Calculated properties

r²SCAN-D4//PBE0-D3(BJ) gives gaseous Ru(Me-amd)2 (Me-amd: N,N'-dimethylacetamidinato) an E(BS singlet) − E(triplet) of 25.6 kJ mol⁻¹.
optB88-vdW//r²SCAN+rVV10 predicts that the reaction O-H* + HfCp(NMe2)3 → O-Hf(C5H5)(NMe2)2* + HNMe2 (HfCp(NMe2)3 = (cyclopentadienyl)tris(dimethylamido)hafnium) at a full inhibitor layer of iodoethane (bound by EtI → C2H5* + I*; 1.7 per nm²), less one molecule per cell, on a-HfO<sub>2</sub> slab with 6.7 surface OH per nm² (slab cell with a surface area of 1.19 nm²) (remark: not checked against measurements; one patch of a glass that a learned potential made) has a transition-state energy relative to the separated reactants of -1.04 eV, an activation barrier relative to the adsorbed state of 0.51 eV, a transition-state destabilization by the inhibitor (positive if raised), inhibited minus uninhibited surface at their respective best sites of 0.69 eV, an E(adsorbed products) − E(separated reactants) of -1.43 eV and a reaction energy including product desorption, relative to the separated reactants of -1.14 eV.